Computed values

r2SCAN+rVV10 run on Pnma PtSi(011) on P63/mmc BaNiO3(10-10) finished: closest atomic contact across the interface = 1.59 Å, dipole potential step across the interface = 2.38 eV
r2SCAN+rVV10 run on monoclinic Nb2Se3(10-1) on a triclinic HfZrO4(101) [baddeleyite (-101)] substrate finished: closest atomic contact across the interface = 2.15 Å, dipole potential step across the interface = 0.45 eV
r2SCAN+rVV10 run on cubic DyH2(111) on a hexagonal Sc2O2S(0001) substrate finished: closest atomic contact across the interface = 2.09 Å, dipole potential step across the interface = -0.12 eV
r2SCAN+rVV10 run on cubic TaC(100) on a hexagonal Si3N4(10-10) substrate finished: closest atomic contact across the interface = 1.92 Å, dipole potential step across the interface = -1.90 eV
r2SCAN+rVV10 run on P-3m1 HfTe2(0001) on Pnma SrZnO2(001) finished: closest atomic contact across the interface = 2.99 Å, dipole potential step across the interface = -0.06 eV
r2SCAN+rVV10 run on tetragonal Zr3Te(110) on a cubic MnSe(100) substrate finished: closest atomic contact across the interface = 2.58 Å, dipole potential step across the interface = 0.07 eV
r2SCAN+rVV10 run on CsCl-type ThTe(100) on a rhombohedral KNdS2(10-14) substrate finished: closest atomic contact across the interface = 2.86 Å, dipole potential step across the interface = 1.42 eV
r2SCAN+rVV10 run on hexagonal Ru(0001) on an orthorhombic PtO2(110) substrate finished: closest atomic contact across the interface = 1.96 Å, dipole potential step across the interface = -2.11 eV
r2SCAN+rVV10 run on P4/nmm HfSiS(001) on F-43m InP(110) finished: closest atomic contact across the interface = 3.28 Å, dipole potential step across the interface = 0.04 eV
r2SCAN+rVV10 run on hexagonal YCu5(0001) on a tetragonal FeGa3(111) substrate finished: closest atomic contact across the interface = 2.38 Å, dipole potential step across the interface = 0.53 eV
r2SCAN+rVV10 run on P63/mmc MnSb(10-10) on R3m BaTiO3(11-20) finished: closest atomic contact across the interface = 1.87 Å, dipole potential step across the interface = 1.11 eV
r2SCAN+rVV10 run on Fm-3m VN(100) on Cmcm Sr3Sn2O7(100) finished: closest atomic contact across the interface = 2.30 Å, dipole potential step across the interface = 2.20 eV
r2SCAN+rVV10 run on cubic Ca(110) on a half-Heusler YPtSb(110) substrate finished: closest atomic contact across the interface = 2.73 Å, dipole potential step across the interface = -0.75 eV
r2SCAN+rVV10 run on trigonal ZrTe2(0001) on a tetragonal BaTiO3(100) substrate finished: closest atomic contact across the interface = 3.46 Å, dipole potential step across the interface = 1.80 eV
r2SCAN+rVV10 run on P63/mmc TiSe(10-10) on Fm-3m BaF2(110) finished: closest atomic contact across the interface = 3.22 Å, dipole potential step across the interface = 0.18 eV
r2SCAN+rVV10 run on α-Ti3SiC2(0001) on a monoclinic Nb2O5(100) substrate finished: closest atomic contact across the interface = 1.93 Å, dipole potential step across the interface = -0.17 eV